With HSE06+BSE, we obtain for the NaLuSe₂(11-20) surface [R-3m] (film thickness 4.0 Å) (remark: doubtful) a binding energy of the lowest direct exciton of 1.639 eV and an energy of the lowest bright exciton of 2.347 eV.
Calculations on K₂NH₅ [Cm] with HSE06+BSE yield a binding energy of the lowest direct exciton of 1.446 eV, an energy of the lowest bright exciton of 3.471 eV and a refractive index at 589 nm with excitons of 1.905.
With HSE06+BSE, we obtain for the TiRhAs(110) surface [F-43m] (film thickness 4.1 Å) a binding energy of the lowest direct exciton of 0.375 eV and an energy of the lowest bright exciton of 0.842 eV.
Calculations on tetragonal strontium zirconium oxide with HSE06+BSE yield a binding energy of the lowest direct exciton of 0.557 eV and a refractive index at 589 nm with excitons of 2.167.
With HSE06+BSE, we obtain for the Mg₂ZnO₃(001) surface [P4/nmm] (film thickness 12.7 Å) a binding energy of the lowest direct exciton of 0.772 eV and an energy of the lowest bright exciton of 3.454 eV.
Calculations on AuAsO₄ [I-4] with HSE06+BSE yield a binding energy of the lowest direct exciton of 1.744 eV and an energy of the lowest bright exciton of 2.187 eV.
With HSE06+BSE, we obtain for a nanosheet of PdSnS₄ [P2/m] (1L) a binding energy of the lowest direct exciton of 0.664 eV and an energy of the lowest bright exciton of 1.415 eV.
With HSE06+BSE, we obtain for a nanosheet of molybdenum(IV) telluride (MoTe₂) [P-6m2] (1L) a binding energy of the lowest direct exciton of 0.402 eV and an energy of the lowest bright exciton of 1.079 eV.
With HSE06+BSE, we obtain for a nanosheet of AsP [R-3m] (1L) a binding energy of the lowest direct exciton of 0.676 eV and an energy of the lowest bright exciton of 2.103 eV.
Calculations on pseudobrookite Ga₂TiO₅ with HSE06+BSE yield a binding energy of the lowest direct exciton of 0.567 eV and a refractive index at 589 nm with excitons of 2.160.
Calculations on ordered ScGa₀.₅Al₀.₅O₃ [R-3] with G0W0+BSE yield a binding energy of the lowest direct exciton of 0.833 eV, an energy of the lowest bright exciton of 6.359 eV and a refractive index at 589 nm with excitons of 1.970.
Calculations on MgHfTiO₅ [Cmc2₁] with HSE06+BSE yield a binding energy of the lowest direct exciton of 1.059 eV, an energy of the lowest bright exciton of 3.968 eV and a refractive index at 589 nm with excitons of 2.113.